Calculated properties

* RbZn₂Al₂ in I4/mmm, tetragonal: GGA-PBEsol (remark: without LO-TO splitting) maximum zone-center phonon frequency (no LO-TO splitting) 254 cm^-1
* Pt₃PdSi₄ in Pm, monoclinic: PET-OMAD-S (machine-learned potential) (remark: without LO-TO splitting) maximum zone-center phonon frequency (no LO-TO splitting) 407 cm^-1
* NiCu3Al in R3m: EAM (force field) (remark: without LO-TO splitting) maximum zone-center phonon frequency (no LO-TO splitting) 272 cm^-1
* Al3GaO6 in Cm, -3% biaxial strain in the (010) plane: r²SCAN (remark: without LO-TO splitting) maximum zone-center phonon frequency (no LO-TO splitting) 880 cm^-1
* AgAlSSe in R3m, rhombohedral, -1.5% equibiaxial strain in (0001): PET-OMAD-S+D3(BJ) (machine-learned potential) (remark: without LO-TO splitting) maximum zone-center phonon frequency (no LO-TO splitting) 541 cm^-1
* barium hexaboride (BaB₆) in Pm-3m, cubic, -1.2% equibiaxial strain in (110): PET-OMAD-S+D3(BJ) (machine-learned potential) (remark: without LO-TO splitting) maximum zone-center phonon frequency (no LO-TO splitting) 1155 cm^-1
* Pd₂PtNi₅ in Cmmm, orthorhombic: MACE-MPA-0 (machine-learned potential) (remark: without LO-TO splitting) maximum zone-center phonon frequency (no LO-TO splitting) 234 cm^-1
* platinum diselenide (PtSe₂), sheet, ΔL/L_0 = +1% along the in-plane direction orthogonal to a shortest lattice vector, other dimensions clamped: r²SCAN (remark: without LO-TO splitting) maximum zone-center phonon frequency (no LO-TO splitting) 232 cm^-1